Simulation summary

PET-OMat-S (machine-learned potential) gives NaAlBiH (space group P6_3mc) an elastic constant C44 of 8.22 GPa, a Poisson's ratio (Hill average) of 0.287, a longitudinal speed of sound in a polycrystal of 2.775 km/s, a transverse speed of sound in a polycrystal of 1.516 km/s and an elastic Debye temperature of 173.6 K. LDA gives L12 PtAu3 a density of states within about 0.2 eV of the Fermi level of 0.480 states/eV per atom and a mean Fermi velocity of 6.861 10⁵ m/s. PBEsol predicts that Y2ScN3 (space group Immm) has a volume of 13.3 Å³ per atom. r2SCAN predicts that LiIn2SbS2 (space group I-4m2) has a mean electron effective mass of 0.08 electron masses. PET-OMat-S (machine-learned potential) predicts that CaCuAl (space group P-6m2) (remark: doubtful: it relaxed to a cell whose proportions differ from the given one's by over 8%) has a lowest optical phonon at the zone centre (negative if imaginary) of 139.6 cm⁻¹. vdW-DF3-opt2 gives GaAl6As7 (space group R3m) a hole mass (harmonic mean over directions) of 0.232 m_e. HSE06 gives Rb2HfCl2I4 (space group C2/m) (-1% uniaxial strain along [100]) a volume of 40.4 Å³ per atom. r2SCAN gives SrAuSn (space group P4/nmm) (on the lattice of SrRhSn) (remark: doubtful: the average over energy may be far from the value at the Fermi level itself, and can even change the other way) a density of states within about 0.2 eV of the Fermi level of 0.597 states/eV per atom.